DFT results

Zn8Ge4Si4BiP15 in P1, (02-1) surface; DFT (r2SCAN) (remark: may be polar); surface energy γ: 0.94 J/m^2